First-principles data

compound	case	method	remark	result
amorphous HfO2 with 6.7 OH/nm²	reaction O-H* + InCp → O-In* + CpH (InCp = (cyclopentadienyl)indium) at a full inhibitor layer of (dimethylamino)trimethylsilane (bound by SiMe3(NMe2) + H* → SiC3H9* + C2H7N; 2.5 per nm²), less one molecule per cell,, 1.19 nm² supercell	rev-vdW-DF2//r²SCAN+rVV10	not checked against measurements; one patch of a glass that a learned potential made	ΔE‡ relative to the separated reactants 0.13 eV; E_a from the adsorbed state 0.75 eV; E_TS(inhibited) − E_TS(uninhibited), each at its best site 0.14 eV; energy of the adsorbed products relative to the separated reactants -0.47 eV; reaction energy including product desorption, relative to the separated reactants -0.08 eV
bare TiN(100)	Mo(CO)6 adsorbed on a full inhibitor layer of ethanethiol (bound by EtSH → C2H5S* + ½ H2; 5.0 per nm²), 1.78 nm² cell	transition-state theory on optB88-vdW//r²SCAN+rVV10	not checked against measurements; its electronic state is in doubt; with estimated vibrations	log10 k_des (k_des in s⁻¹) for desorption of the intact molecule at 150 °C 11.6; log10 k_des (k_des in s⁻¹) for desorption of the intact molecule at 250 °C 12.5
β-Si3N4(0001) with 6.0 Cl and 6.0 NH per nm²	bis(cyclopentadienyl)ruthenium adsorbed, 1.50 nm² cell, gas at 10 Pa	transition-state theory on HSE06-D3(BJ)//r²SCAN+rVV10	not checked against measurements	lg θ_eq for molecular adsorption at 250 °C, with no reactions considered -8.2
Mo (110), bare	reaction MoF6 → MoF5* + F* at a full inhibitor layer of aniline (bound by aniline → C6H6N* + ½ H2; 2.6 per nm²), 1.54 nm² supercell, gas pressure 10 Pa	transition-state theory on rev-vdW-DF2//r²SCAN+rVV10	not checked against measurements; each molecule is taken to wait as the bound ion; the adsorbed precursor is ionized, so this holds only at about one per cell; the inhibitors move aside, over an unknown barrier; with estimated vibrations	log10[k(400 °C)/s⁻¹] for the adsorbed precursor state reacting 1.9
H-terminated Si(110) (one H per top-layer Si atom)	Mo(CO)6 adsorbed, 1.25 nm² supercell	r²SCAN+rVV10	not checked against measurements	molecular adsorption energy (negative if bound) -0.33 eV
bare noncrystalline Al2O3	reaction Hf(OtBu)4 → Hf(OtBu)3* + OtBu* (Hf(OtBu)4 = tetrakis(tert-butoxo)hafnium), 1.11 nm² supercell	optB88-vdW//r²SCAN+rVV10	not checked against measurements; one patch of a glass that a learned potential made	energy of the adsorbed products relative to the separated reactants -4.96 eV
amorphous MoO3 with 4.1 OH/nm² (model of the native oxide on Mo)	reaction O-H* + Ru(tmm)(CO)3 → O-Ru(CO)3(tmm·H)* (Ru(tmm)(CO)3 = tricarbonyl(trimethylenemethane)ruthenium) at a full inhibitor layer of aniline (bound by aniline + OH* → C6H6N* + H2O; 2.7 per nm²), less one molecule per cell,, 1.46 nm² supercell, gas pressure 10 Pa	transition-state theory on optB88-vdW//r²SCAN+rVV10	not checked against measurements; a structure isn't fully relaxed; from a constrained structure, not a true saddle; one patch of a glass that a learned potential made; with estimated vibrations	log10(k_−1/s⁻¹) for the reverse step at 250 °C 7.7
W (110), bare	reaction Hf(NMe2)4 → C8H23HfN4* + H* (by C-H scission; Hf(NMe2)4 = tetrakis(dimethylamido)hafnium) at a full inhibitor layer of CF3C2H4SH (bound by CF3C2H4SH → C3H4SF3* + ½ H2; 6.1 per nm²), less one molecule per cell,, 1.48 nm² supercell	rev-vdW-DF2//r²SCAN+rVV10	not checked against measurements; the reference layer relaxed to a lower form	ΔE‡ relative to the separated reactants 2.27 eV; E_a from the adsorbed state 2.76 eV; E_TS(inhibited) − E_TS(uninhibited), each at its best site 5.31 eV; energy of the adsorbed products relative to the separated reactants 0.63 eV
Cu (111), bare	reaction [C2H3O2]* + Hf(OiPr)4 → OiPr* + [C2H3O2]Hf(OiPr)3* (Hf(OiPr)4 = tetraisopropoxohafnium) at a full inhibitor layer of acetic acid (bound by AcOH → C2H3O2* + ½ H2; 6.7 per nm²), less one molecule per cell,, 1.48 nm² supercell	rev-vdW-DF2//r²SCAN+rVV10	not checked against measurements	energy of the adsorbed products relative to the separated reactants -0.52 eV
α-cristobalite SiO2(101) surface with 4.9 NH2 groups per nm²	reaction N-H* + MoOCl4 → N-MoOCl3* + HCl, 1.63 nm² supercell, gas pressure 10 Pa	transition-state theory on HSE06-D3(BJ)//r²SCAN+rVV10	r2SCAN+rVV10 missed its lab check on sticking probabilities; the slab has a lower form; the surface is metastable, as it has a lower form	Arrhenius activation energy of the reaction from the adsorbed state at 250 °C 0.70 eV; log10[k(250 °C)/s⁻¹] for the adsorbed precursor state reacting 5.4; log10 of the reaction probability at 250 °C -0.4
Ru (0001), bare	RuO4 adsorbed on a full inhibitor layer of HCOOH (bound by HCOOH → CHO2* + ½ H2; 7.6 per nm²), 1.57 nm² supercell, gas pressure 10 Pa	transition-state theory on optB88-vdW//r²SCAN+rVV10	not checked against measurements; with estimated vibrations	lg θ_eq for molecular adsorption at 250 °C, with no reactions considered -1.8
clean NiSi(010) facet (space group No. 62 in the Pnma setting, shortest lattice vector b)	reaction MoO2Cl2 → MoOCl2* + O* at a full inhibitor layer of (dimethylamino)trimethylsilane (bound by SiMe3(NMe2) → SiC5H14N* + ½ H2; 0.9 per nm²), 1.13 nm² supercell, gas pressure 10 Pa	transition-state theory on rev-vdW-DF2//r²SCAN+rVV10	not checked against measurements; from a constrained structure, not a true saddle; the product can fall back, so it assumes a further step that takes 1 s; the slab has a lower form; with estimated vibrations	log10 of net reaction events per site per second at 250 °C, disregarding competing reactions 3.0; log10 of net reaction events per site per second at 400 °C, disregarding competing reactions 2.3; log10 of net reaction events per site per second at 550 °C, disregarding competing reactions 1.0